Simulation summary

## natisite-type lithium vanadyl silicate
r²SCAN results
density: 3.21 g/cm³
energy above competing phases: -7 meV/atom
cohesive energy: 5.69 eV/atom

## orthorhombic URhGe2 (uranium rhodium germanide) (No. 71)
r²SCAN results
density: 10.51 g/cm³
energy above competing phases: -42 meV/atom
cohesive energy: 5.30 eV/atom
states at Fermi level: 0.69 per eV per atom

## trigonal TlSc(SO4)2 (No. 164)
r²SCAN results
density: 3.84 g/cm³
energy above competing phases: 9 meV/atom
cohesive energy: 4.90 eV/atom

## hexagonal Sc6FeSb2 (scandium iron antimonide) (No. 189)
r²SCAN results
density: 4.73 g/cm³
energy above competing phases: 19 meV/atom
cohesive energy: 4.38 eV/atom
states at Fermi level: 0.65 per eV per atom

## ilmenite-type ZnMnO3
r²SCAN+U results
density: 5.72 g/cm³

## hexagonal La3Mn2I (lanthanum manganese iodide) (No. 189)
GGA-PBE results
density: 5.74 g/cm³
energy above competing phases: 524 meV/atom
cohesive energy: 3.48 eV/atom
states at Fermi level: 1.52 per eV per atom

## monoclinic YMnFeO4 (yttrium manganese iron oxide) (No. 10)
r²SCAN results
density: 4.94 g/cm³
energy above competing phases: 31 meV/atom
cohesive energy: 5.89 eV/atom

## LiGdO2 (Pnma)
r²SCAN results
density: 6.30 g/cm³
energy above competing phases: -1 meV/atom
cohesive energy: 5.89 eV/atom